Computed values

| compound | space group | case | theory | remark | result |
|---|---|---|---|---|---|
| 3C-SiC | F-43m | Fe on Si's site, 3C polytype, charge +2, spin 1, about Td symmetry, nucleus: C with 4 Si at 1.87 to 1.90 Å, 3.62 Å from the atom with the most spin, mean of 12 alike | r²SCAN on HSE06 geometries | may be spin-contaminated; in a test radical the isotropic part was over 25% off the all-electron value | carbon-13 contact hyperfine coupling 0.47 MHz; ¹³C anisotropic hyperfine parameter b (A∥ = a + 2b) 0.65 MHz |
| carbon | #227 | defect pair of Sn on a lattice site and Be on a lattice site (Sn_C–Be_C), charge -1, spin 1/2, about C3v symmetry, nucleus: C with 4 C at 1.54 to 1.57 Å, 2.4 Å from the atom with the most spin, mean of 3 alike | HSE06 | - | carbon-13 contact hyperfine coupling 20.1 MHz; ¹³C anisotropic hyperfine parameter b (A∥ = a + 2b) 0.82 MHz; integrated spin magnetization in the atom's Voronoi volume 0.010 electrons; PAW-sphere s spin population of the atom 0.003 electrons; atomic p spin population ρp (PAW sphere) 0.003 electrons |